{"formula": "Si", "sg": "#227", "case": "hafnium interstitial at the extrinsic Frank partial, Burgers vector 1/3⟨111⟩, line along ⟨110⟩, fault plane (111), core structure: 5/7 ring, with every atom fourfold, one defect per 15.4 Å of line", "xc": "r²SCAN", "shortest interatomic distance to Hf at the core in charge state 0 [Å]": 2.56, "Loewdin partial charge of the hafnium atom at the dislocation core, for overall defect charge 0 [e]": 0.45, "distance from the dislocation core center to the most stable site, q = 0 [Å]": 1.9, "excess Voronoi volume of its most stable site in the clean dislocation core, for charge state 0 [%]": 1.2}